DFT results

According to DFT (r2SCAN), an In atom (bonded to 6 O; 3.35 Å from the defect) at an O vacancy holding two H (charge 0; as two H on metals; the missing O was bonded to 2 In, 1 Ga and 1 Zn; nearest metals Ga at 1.7 Å, Zn at 2.0 Å, In at 2.2 Å, In at 2.6 Å and Zn at 3.3 Å) in a-InGaZnO₄ (cooling rate 3 K/ps) (remark: such values missed their lab check, which had only other elements; a learned potential made the glass) has a nuclear quadrupole interaction constant C_Q(¹¹⁵In) of 363 MHz and a quadrupolar asymmetry parameter η_Q of 0.26.